First-principles data

crystal  symmetry  functional  calculated band gap [eV]
Ag2HgSnTe4  I-42m  r2SCAN+rVV10  0.00
BaTeCl<sub>6</sub>  R-3  HSE  3.66
BaAu<sub>2</sub>TiS<sub>4</sub>  I222  HSE  1.46
KInS<sub>2</sub>  R-3m  G0W0 with spin-orbit coupling  3.24